First-principles data

Sr₆Sn₂O [P-3m1] | SevenNet-l3i5 (machine-learned potential) | E_form: -0.97 eV atom⁻¹
Ti2TaSn [P4/mmm], (110) surface, 9.6 Å film | r2SCAN+rVV10 | density of states N(E) averaged over approximately E_F ± 0.2 eV: 1.048 states/eV per atom
Cd₂SSe [Pmm2], neutral V(Se) center (site 1 of 3), 32 atoms per supercell | DFT-HSE06 | calculated width of the largest electronic gap close to E_F: 1.984 eV | calculated HOMO-LUMO gap: 1.984 eV
MoNiB₂ [P2₁/m] | DFT-PBEsol | Debye characteristic temperature from elastic data: 722.4 K
Nb₃Br₈, W(Nb) center in a sheet, 1 out of 9 | DFT-PBEsol | work function Φ: 4.37 eV
Y2Te3 [Fddd], (001) surface, 12.9 Å film | DFT-PBEsol | conduction band minimum below the vacuum level: 4.04 eV
Zr3AlS [Cmcm], Hf substituting for Zr (15-fold site), 1 in 18 | DFT (LDA) (remark: doubtful: it includes the strain energy of another functional's geometry) | substitution energy E_sub: 0.22 eV
LaBiO₄ [P2₁/c], S(O) center (site 4 of 4), 1 out of 16 | DFT-HSE06 | calculated width of the largest electronic gap close to E_F: 1.957 eV | calculated HOMO-LUMO gap: 1.870 eV
BiRhBr₆ [C2], nanosheet, 1 ML | HISS | calculated minimum direct band gap: 3.312 eV | harmonic average of the effective mass of holes over crystal directions: 5.489 m0
H₂CuSe₂O₆ [P2₁/c], Ag(Cu) center, 1 out of 4 | MS-B86bl (remark: not the ground state; doubtful: the cells may be in different spin or electronic states, so their differences needn't come from the stated change) | net spin magnetic moment per cell: 2 μ_B
Pt₄Ag [C2/m] | DFT-r2SCAN | calculated band-gap energy: 0.00 eV
Si2CN4 [Pc], Mg substituting for Si, 1 in 8 | SevenNet-l3i5 (machine-learned potential) | substitution energy E_sub: 3.66 eV
HgZn₂S₂Se(11-20) surface [P3m1], slab thickness = 4.0 Å | HISS+SOC | conduction band minimum below the vacuum level: 3.42 eV
IrTe5 [C2/m] | PET-OMat-S (machine-learned potential) | volume: 29.2 Å³/atom
PdCuSn₂ [P-3m1], neutral Sn(Cu) center, 36 atoms per supercell | DFT-PBEsol | density of states N(E) averaged over approximately E_F ± 0.4 eV: 0.341 states/eV per atom
Ru₅Rh₃Co₄ [P3m1], Cu(Co) center (next to 6 Co, 3 Rh and 3 Ru), 6.25% Cu substitution | DFT-r2SCAN | density of states N(E) averaged over approximately E_F ± 0.4 eV: 0.980 states/eV per atom | spin polarisation near the Fermi level: -15.34 % | net spin magnetic moment per cell: 30.14 μ_B | largest atomic spin magnetic moment: 2.054 μ_B
Rb4CdCl6 [R-3c], K substituting for Rb (8-fold site), 1 in 16 | MN15 | calculated width of the largest electronic gap close to E_F: 6.484 eV | calculated HOMO-LUMO gap: 6.484 eV
TaSn₂ [I4/mcm] | WC | calculated band-gap energy: 0.00 eV
VCu₂(11-20) surface [P6/mmm], slab thickness = 8.3 Å | DFT (LDA) | calculated band-gap energy: 0.00 eV
Zr₂InAl(110) surface [Pmmm], slab thickness = 5.0 Å | DFT-PBEsol | work function Φ: 4.25 eV
Au6Ag2Ge [Cmmm], (010) surface, 21.1 Å film | r2SCAN+SOC | surface energy: 1.02 J m⁻²
Ag₇Cu₂(100) surface [C2/m], slab thickness = 17.3 Å | BEEF-vdW | density of states N(E) averaged over approximately E_F ± 0.2 eV: 0.289 states/eV per atom
hexagonal PdTe(10-10) surface, slab thickness = 10.8 Å | PET-MAD-S 1.6 (machine-learned potential) | surface energy: 0.42 J m⁻²
zircon ScVO₄, Pb(Sc) center, 1 out of 6 | DFT (LDA) (remark: doubtful) | net spin magnetic moment per cell: 0.407 μ_B | largest atomic spin magnetic moment: 0.173 μ_B
In₂Al₂P₃As [Fmm2], Ge(As) center, 1 out of 4 | MACE-MPA-0 (machine-learned potential) | substitution energy E_sub: 1.20 eV
UAu₂Al₂ [Cmme] | DFT-PBEsol (remark: not the ground state; doubtful: the k-mesh, or the interpolation on it, may be too coarse) | a: 5.994 Å | lattice constant b: 6.086 Å
AgZn₂AlS₄ [I-42m] | DFT-r2SCAN | a: 5.539 Å | c-axis lattice parameter: 10.63 Å
MgCdSSe [P4/mmm] | PET-OMAD-S (machine-learned potential) | K_0: 72 GPa
Sc₂Pt₂Ga, (100) surface slab, about 8 Å thick, orientation given in the ordered crystal's axes, with indium in place of the outermost gallium | DFT-HSE06 | density of states N(E) averaged over approximately E_F ± 0.2 eV: 0.497 states/eV per atom
CuGaSiSe₄ [I-4], neutral V(Cu) center, vs. pure elements, 35 atoms/cell | vdW-DF-C09 (remark: doubtful: it includes the strain energy of another functional's geometry) | ΔE_f: 0.49 eV
InGa₃Al₃As₇ [R3m] | DFT-r2SCAN | a: 4.054 Å | c-axis lattice parameter: 69.65 Å
B19 TiPd [Pmma], (100) surface, 13.6 Å film | DFT-r2SCAN | surface energy: 1.88 J m⁻²